[HSE06] rutile SnO2 [P42/mnm], Ta on Sn's site next to Zn on Sn's site, charge +1, spin 1, about C1 symmetry, nucleus: Sn with 6 O at 2.03 to 2.07 Å, 4.7 Å from the atom with the most spin (remark: the isotropic part lacks core polarization): principal ¹¹⁹Sn hyperfine value (smallest in size) = 11.1 MHz, principal ¹¹⁹Sn hyperfine value (middle in size) = 11.4 MHz, principal ¹¹⁹Sn hyperfine value (largest in size) = 11.8 MHz
[HSE06] GaN, complex of tin at the gallium position and a missing gallium atom, charge +1, spin 3/2, about Cs symmetry, nucleus: Sn with 4 N at 1.99 to 2.08 Å, part of the defect, 4.67 Å from the atom with the most spin (remark: the ground state is unsure; the isotropic part lacks core polarization): principal ¹¹⁹Sn hyperfine value (smallest in size) = 14.9 MHz, principal ¹¹⁹Sn hyperfine value (middle in size) = 16.0 MHz, principal ¹¹⁹Sn hyperfine value (largest in size) = 17.4 MHz